Computed values

Task: estimate the r2SCAN with semicore states result for an O atom (bonded to 3 In and 1 Zn at 2.04 to 2.21 Å) in amorphous indium zinc oxide with an atomic In:Zn ratio of 2:1 (defect-free, quenched sample 5) (remark: such values missed their lab check; a learned potential made the glass).
Answer: ¹⁷O quadrupolar coupling constant C_Q 1.26 MHz

Q: What does LAK on r2SCAN geometries give for an O atom (bonded to 2 In and 2 Zn at 1.99 to 2.27 Å) in amorphous In-Ga-Zn oxide (In:Ga:Zn = 5:1:6) (defect-free, quenched sample 7) (remark: such values missed their lab check; a learned potential made the glass)?
A: The ¹⁷O quadrupolar coupling constant C_Q is -2.96 MHz.

Task: estimate the r²SCAN result for an O atom (bonded to 3 Ga; 2.77 Å from the defect) at an O vacancy holding one H (charge +1; as H on metal; the missing O was bonded to 3 Ga; nearest metals Ga at 1.9 Å, Ga at 2.0 Å, Ga at 2.3 Å, Ga at 3.4 Å and Ga at 3.4 Å) in amorphous Ga-Zn oxide (Ga:Zn = 5:1) (remark: such values missed their lab check; a learned potential made the glass).
Answer: ¹⁷O quadrupolar coupling constant C_Q 5.17 MHz and quadrupolar asymmetry parameter ηQ 0.38

Q: What does HSE06 on r2SCAN geometries give for an O atom (bonded to 2 In and 1 Ga; 2.48 Å from the defect) at an O vacancy holding one H (charge -1; as H on metal; the missing O was bonded to 3 In and 1 Ga; nearest metals In at 1.6 Å, Ga at 1.7 Å, In at 2.4 Å, In at 2.4 Å and Ga at 3.6 Å) in amorphous indium gallium oxide with an atomic In:Ga ratio of 1:1 (remark: such values missed their lab check; a learned potential made the glass; metals trap two of the electrons, and in HSE06 such forms are almost never as stable as charge +1)?
A: The ¹⁷O quadrupolar coupling constant C_Q is 5.84 MHz.

Q: What does LAK on r2SCAN geometries give for an O atom (bonded to 3 Ga at 1.80 to 1.94 Å) in amorphous InGaZnO_x (In/Ga/Zn molar ratio 1/2/1) (defect-free, quenched sample 6) (remark: such values missed their lab check; a learned potential made the glass)?
A: The ¹⁷O quadrupolar coupling constant C_Q is 4.66 MHz.

Task: estimate the r²SCAN result for an O atom (bonded to 1 Ga and 3 Zn; 3.01 Å from the defect) at an O vacancy (charge 0; the missing O was bonded to 1 Ga and 2 Zn; nearest metals Ga at 1.5 Å, Zn at 1.5 Å, Zn at 2.1 Å, Ga at 3.2 Å and Zn at 3.4 Å) in amorphous Ga-Zn oxide (Ga:Zn = 1:2) (remark: such values missed their lab check; a learned potential made the glass).
Answer: ¹⁷O quadrupolar coupling constant C_Q 2.09 MHz and quadrupolar asymmetry parameter ηQ 0.83

Q: What does LAK on r2SCAN geometries give for an O atom (of a hydroxyl; neighbours In at 2.11 Å (which has 5 O), In at 2.17 Å (5 O); H at 0.974 Å; 0.97 Å from the defect) at interstitial H (charge -1; as a hydroxyl; nearest metals Ga at 2.5 Å, In at 2.7 Å, In at 2.8 Å, In at 3.2 Å and Ga at 3.2 Å) in amorphous In-Ga-Zn oxide (In:Ga:Zn = 1:4:1) (remark: such values missed their lab check; a learned potential made the glass; metals trap two of the electrons, and in HSE06 such forms are almost never as stable as charge +1; the sign means little, as η is near 1)?
A: The ¹⁷O quadrupolar coupling constant C_Q is -6.81 MHz and the quadrupolar asymmetry parameter ηQ is 0.90.

Task: estimate the r²SCAN result for an O atom (bonded to 3 Ga; 3.89 Å from the defect) at an O vacancy (charge 0; the missing O was bonded to 3 Ga; nearest metals Ga at 1.4 Å, Ga at 1.8 Å, Ga at 2.2 Å, Ga at 2.8 Å and Ga at 3.0 Å) in am-Ga2O3 (remark: such values missed their lab check; a learned potential made the glass).
Answer: ¹⁷O quadrupolar coupling constant C_Q 5.20 MHz and quadrupolar asymmetry parameter ηQ 0.13

Task: estimate the LAK on r2SCAN geometries result for an O atom (bonded to 1 Ga and 3 Zn at 1.85 to 2.08 Å) in amorphous InGaZnO_x (In/Ga/Zn molar ratio 1/3/6) (defect-free, quenched sample 6) (remark: such values missed their lab check; a learned potential made the glass).
Answer: ¹⁷O quadrupolar coupling constant C_Q -3.86 MHz

Q: What does HSE06 on r2SCAN geometries give for an O atom (bonded to 2 In and 1 Ga; 3.34 Å from the defect) at an O vacancy with one H 4.0 Å away (charge -1; as H on metal; the missing O was bonded to 2 In and 2 Zn; the metals nearest to the vacant site are In at 1.3 Å, In at 1.7 Å, In at 2.8 Å, Zn at 3.8 Å and Ga at 3.8 Å) in amorphous InGaZnO_x (In/Ga/Zn molar ratio 3/1/2) (remark: such values missed their lab check; a learned potential made the glass; metals trap two of the electrons, and in HSE06 such forms are almost never as stable as charge +1)?
A: The ¹⁷O quadrupolar coupling constant C_Q is 5.19 MHz.

Task: estimate the r²SCAN result for an O atom (bonded to 2 In and 2 Zn; 3.94 Å from the defect) at an O vacancy (charge 0; the missing O was bonded to 3 In and 1 Zn; nearest metals Zn at 1.6 Å, In at 2.0 Å, In at 2.0 Å, In at 2.9 Å and In at 3.1 Å) in amorphous indium zinc oxide with an atomic In:Zn ratio of 1:1 (remark: such values missed their lab check; a learned potential made the glass).
Answer: ¹⁷O quadrupolar coupling constant C_Q 2.86 MHz and quadrupolar asymmetry parameter ηQ 0.52

Q: What does r²SCAN give for an O atom (neighbours Ga at 1.87 Å (which has 4 O), Ga at 1.90 Å (4 O), Ga at 2.03 Å (3 O); 2.57 Å from the defect) at an O vacancy holding one H (charge -1; as H on metal; the missing O was bonded to 1 In and 2 Ga; nearest metals In at 1.9 Å, Ga at 2.0 Å, Ga at 2.8 Å, Ga at 3.5 Å and Ga at 3.6 Å) in amorphous indium gallium oxide with an atomic In:Ga ratio of 1:5 (remark: such values missed their lab check; a learned potential made the glass; it may ionize in a larger cell; metals trap two of the electrons, and in HSE06 such forms are almost never as stable as charge +1)?
A: The ¹⁷O quadrupolar coupling constant C_Q is 4.85 MHz and the quadrupolar asymmetry parameter ηQ is 0.44.

Task: estimate the LAK on r2SCAN geometries result for an O atom (bonded to 1 In and 2 Ga at 1.85 to 2.22 Å) in amorphous indium gallium oxide with an atomic In:Ga ratio of 1:2 (defect-free, quenched sample 4) (remark: such values missed their lab check; a learned potential made the glass).
Answer: ¹⁷O quadrupolar coupling constant C_Q 5.34 MHz

Task: estimate the LAK on r2SCAN geometries result for an O atom (bonded to 1 In and 3 Zn; 3.04 Å from the defect) at an O vacancy (charge +2; the missing O was bonded to 1 In and 3 Zn; nearest metals Zn at 1.6 Å, Zn at 2.2 Å, Zn at 2.2 Å, In at 3.2 Å and In at 3.3 Å) in amorphous indium zinc oxide with an atomic In:Zn ratio of 1:2 (remark: such values missed their lab check; a learned potential made the glass; includes a lasting rearrangement of the glass).
Answer: ¹⁷O quadrupolar coupling constant C_Q -3.50 MHz

Task: estimate the LAK on r2SCAN geometries result for an O atom (bonded to 3 In and 1 Zn; 2.73 Å from the defect) at an O vacancy with one H 6.0 Å away (charge -1; as H on metal; the missing O was bonded to 1 In and 2 Ga; the metals nearest to the vacant site are In at 2.0 Å, Zn at 2.3 Å, Ga at 2.5 Å, Ga at 3.0 Å and In at 3.1 Å) in amorphous InGaZnO_x (In/Ga/Zn molar ratio 2/3/1) (remark: such values missed their lab check; a learned potential made the glass; it may ionize in a larger cell; metals trap two of the electrons, and in HSE06 such forms are almost never as stable as charge +1).
Answer: ¹⁷O quadrupolar coupling constant C_Q -1.94 MHz

Task: estimate the HSE06 on r2SCAN geometries result for an O atom (bonded to 1 In, 1 Ga and 1 Zn; 2.82 Å from the defect) at an O vacancy with one H 3.4 Å away (charge -1; as H on metal; the missing O was bonded to 2 In, 1 Ga and 1 Zn; the metals nearest to the vacant site are In at 1.9 Å, In at 1.9 Å, In at 2.5 Å, Zn at 2.5 Å and Ga at 3.3 Å) in amorphous InGaZnO_x (In/Ga/Zn molar ratio 3/1/1) (remark: such values missed their lab check; a learned potential made the glass; metals trap two of the electrons, and in HSE06 such forms are almost never as stable as charge +1).
Answer: ¹⁷O quadrupolar coupling constant C_Q 4.25 MHz